Computed values

r²SCAN+rVV10 run on Ag2CsClF2 [P21/m] finished: Cs 5p electron count per atom (filled states) = 5.9, occupied Cs 5p band center relative to the valence band maximum = -6.08 eV, Ag 4d electron count per atom (filled states) = 9.9, occupied Ag 4d band center relative to the valence band maximum = -1.82 eV, Cl 3p electron count per atom (filled states) = 5.5, occupied Cl 3p band center relative to the valence band maximum = -2.47 eV
r²SCAN+rVV10 run on C8H12B2N4O5 [P21212] finished: average QTAIM atomic volume of C = 9.4 Å³, average QTAIM atomic volume of H = 3.6 Å³, average QTAIM atomic volume of B = 1.9 Å³, average QTAIM atomic volume of O = 18.3 Å³, average QTAIM atomic volume of N = 15.0 Å³
DFT-HSE06 run on V4Ba3O13 [C2/c] finished: calculated VBM–CBM gap = 4.57 eV
DFT-r2SCAN run on Cu6Eu2P5 [I4/mmm] finished: ΔH_f = -0.59 eV/atom